First-principles data

We ran r2SCAN on the (100) surface of RbK2NbO4 [I-42m] (8.9 Å film) (remark: doubtful: it includes the strain energy of another functional's geometry) and found that its surface energy is 0.5 J m-2.
We ran optPBE-vdW on V2Co2RhPt [Pm] and found that its volume per atom is 13 Å^3/atom.